Computed values

- gas-phase dissociative ionization e⁻ + AsH(NHMe)2 → As(NHMe)2 + H⁺ + 2 e⁻: B2GP-PLYP-D3(BJ)//ωB97X-D3(BJ) (remark: not checked against measurements) thermochemical threshold at 0 K 16.43 eV
- ionizing electron–InCl<sub>2</sub>(OCH<sub>2</sub>CF<sub>3</sub>) collision in the gas phase that yields the InCl<sub>2</sub> cation, a neutral OCH<sub>2</sub>CF<sub>3</sub> fragment and 2 free electrons: ωB97M-V//ωB97X-D3(BJ) (remark: not checked against measurements) thermochemical threshold at 0 K 11.23 eV
- gas-phase dissociative electron attachment e⁻ + TMDSO → (CH3)2SiHOSi(CH3)2 + H⁻, parent molecule: 1,1,3,3-tetramethyldisiloxane: r2SCAN-D4//ωB97X-D3(BJ) (remark: not checked against measurements) thermochemical threshold at 0 K 3.14 eV
- the gas-phase dissociative electron attachment e⁻ + HfCl(OH)2 → HfCl(OH) + OH⁻: ωB97M-V//ωB97X-D3(BJ) (remark: not checked against measurements; the spin-orbit correction may lower a closed shell slightly too much) thermochemical threshold at 0 K 3.73 eV
- reaction SnF<sub>4</sub>(C<sub>2</sub>H<sub>4</sub>)(g) + e⁻ → SnF<sub>4</sub>⁻(g) + C<sub>2</sub>H<sub>4</sub>(g): PBE0-D3(BJ)//ωB97X-D3(BJ) (remark: not checked against measurements) thermochemical threshold at 0 K -2.13 eV
- H⁻ + CHF<sub>2</sub>⁺ ion-pair channel of gas-phase CH<sub>2</sub>F<sub>2</sub> under electron impact: ωB97M-V//ωB97X-D3(BJ) (remark: not checked against measurements) thermochemical threshold at 0 K 12.12 eV
- gas-phase dissociative electron attachment e⁻ + Sb(OEt)2 → Sb(OEt) + OEt⁻: r2SCAN-D4//ωB97X-D3(BJ) (remark: not checked against measurements) thermochemical threshold at 0 K 1.18 eV
- the gas-phase ion-pair formation e⁻ + GaMe(OAc) → GaMe⁺ + OAc⁻ + e⁻: r2SCAN-D4//ωB97X-D3(BJ) (remark: not checked against measurements) thermochemical threshold at 0 K 7.88 eV
- the gas-phase ion-pair formation e⁻ + Zn(SiH3) → Zn⁺ + SiH3⁻ + e⁻: PBE0-D3(BJ)//ωB97X-D3(BJ) (remark: not checked against measurements) thermochemical threshold at 0 K 8.66 eV
- gas-phase dissociative ionization e⁻ + tBuSH → StBu + H⁺ + 2 e⁻, parent molecule: tert-butanethiol: B2GP-PLYP-D3(BJ)//ωB97X-D3(BJ) (remark: not checked against measurements) thermochemical threshold at 0 K 17.20 eV
- the gas-phase dissociative ionization e⁻ + Al(CH2Ph)Cl2 → Al(CH2Ph)Cl⁺ (rearranged) + Cl + 2 e⁻: ωB97M-V//ωB97X-D3(BJ) (remark: not checked against measurements) thermochemical threshold at 0 K 11.43 eV
- gas-phase ion-pair formation e⁻ + n-C6H14 → CH3CH2CHCH2CH2CH3⁺ + H⁻ + e⁻, parent molecule: hexane: r2SCAN-D4//ωB97X-D3(BJ) (remark: not checked against measurements) thermochemical threshold at 0 K 10.26 eV
- gas-phase electron-impact dissociative ionization CFI<sub>2</sub> + e⁻ → F⁺ + CI<sub>2</sub> + 2e⁻: ωB97M-V//ωB97X-D3(BJ) (remark: not checked against measurements) thermochemical threshold at 0 K 21.81 eV
- reaction AlH<sub>3</sub>(AsH<sub>3</sub>)(g) + e⁻ → AlH<sub>3</sub>⁻(g) + AsH<sub>3</sub>⁺(g) + e⁻: PBE0-D3(BJ)//ωB97X-D3(BJ) (remark: not checked against measurements) thermochemical threshold at 0 K 9.73 eV
- gas-phase DEA reaction SnHCl<sub>3</sub> + e⁻ → SnHCl<sub>2</sub> + Cl⁻: ωB97M-V//ωB97X-D3(BJ) (remark: not checked against measurements) thermochemical threshold at 0 K 0.16 eV
- the gas-phase dissociative electron attachment e⁻ + Cu(NEt2) → Cu⁻ + NEt2: PBE0-D3(BJ)//ωB97X-D3(BJ) (remark: not checked against measurements) thermochemical threshold at 0 K 0.71 eV
- WBr3 + O⁺ + 2e⁻ channel in the electron ionization of gas-phase WOBr3: ωB97M-V//ωB97X-D3(BJ) (remark: not checked against measurements) thermochemical threshold at 0 K 20.68 eV
- gas-phase dissociative ionization e⁻ + InMe2(CH2SiMe3) → InMe2⁺ + CH2SiMe3 + 2 e⁻: r2SCAN-D4//ωB97X-D3(BJ) (remark: not checked against measurements) thermochemical threshold at 0 K 8.39 eV
- OH⁻ formation from Cd(OH)<sub>2</sub> by gas-phase DEA with loss of neutral Cd(OH): CCSD(T)//ωB97X-D3(BJ) (remark: not checked against measurements) thermochemical threshold at 0 K 1.75 eV
- gas-phase ion-pair formation e⁻ + PhSH → Ph⁺ + SH⁻ + e⁻, parent molecule: benzenethiol: ωB97M-V//ωB97X-D3(BJ) (remark: not checked against measurements) thermochemical threshold at 0 K 9.56 eV
- gas-phase DEA reaction RuH<sub>2</sub>Cl<sub>2</sub> + e⁻ → RuH<sub>2</sub>Cl + Cl⁻: B2GP-PLYP-D3(BJ)//ωB97X-D3(BJ) (remark: not checked against measurements; a species has a lower, rearranged form) thermochemical threshold at 0 K 0.27 eV
- the gas-phase dissociative ionization e⁻ + GeMe3(NH2) → GeMe2(NH2) + CH3⁺ + 2 e⁻: B2GP-PLYP-D3(BJ)//ωB97X-D3(BJ) (remark: not checked against measurements) thermochemical threshold at 0 K 13.05 eV
- gas-phase dissociative ionization e⁻ + Si(iPr)F2 → SiF2⁺ + iPr + 2 e⁻: CCSD(T)//ωB97X-D3(BJ) (remark: not checked against measurements) thermochemical threshold at 0 K 12.24 eV
- Br-loss channel forming CClBrI⁻ in DEA to gaseous CClBr<sub>2</sub>I: B2GP-PLYP-D3(BJ)//ωB97X-D3(BJ) (remark: not checked against measurements) thermochemical threshold at 0 K 0.01 eV
- gas-phase electron-impact dissociative ionization GeS<sub>2</sub> + e⁻ → S⁺ + GeS + 2e⁻: PBE0-D3(BJ)//ωB97X-D3(BJ) (remark: not checked against measurements) thermochemical threshold at 0 K 13.20 eV
- F⁻ + HCHO⁺ ion-pair channel of gas-phase CH<sub>2</sub>FO under electron impact, parent molecule: fluoromethoxy radical: PBE0-D3(BJ)//ωB97X-D3(BJ) (remark: not checked against measurements) thermochemical threshold at 0 K 9.50 eV
- gas-phase DEA reaction TeOBr + e⁻ → TeO + Br⁻: r2SCAN-D4//ωB97X-D3(BJ) (remark: not checked against measurements) thermochemical threshold at 0 K -1.16 eV
- SH⁻ formation from Ti(SH)<sub>3</sub> by gas-phase DEA with loss of neutral Ti(SH)<sub>2</sub>: B2GP-PLYP-D3(BJ)//ωB97X-D3(BJ) (remark: not checked against measurements) thermochemical threshold at 0 K 1.26 eV
- Cl-loss channel forming CHClBr⁻ in DEA to gaseous CHCl<sub>2</sub>Br: B2GP-PLYP-D3(BJ)//ωB97X-D3(BJ) (remark: not checked against measurements) thermochemical threshold at 0 K 1.63 eV
- the gas-phase dissociative electron attachment e⁻ + NH2Cl → NH2 + Cl⁻: PBE0-D3(BJ)//ωB97X-D3(BJ) (remark: not checked against measurements) thermochemical threshold at 0 K -0.96 eV
- gas-phase ion-pair formation e⁻ + Pd(allyl) → Pd⁺ + allyl⁻ + e⁻: PBE0-D3(BJ)//ωB97X-D3(BJ) (remark: not checked against measurements) thermochemical threshold at 0 K 9.57 eV
- the gas-phase ion-pair formation e⁻ + P(OH)2 → P(OH)⁺ + OH⁻ + e⁻: B2GP-PLYP-D3(BJ)//ωB97X-D3(BJ) (remark: not checked against measurements) thermochemical threshold at 0 K 10.67 eV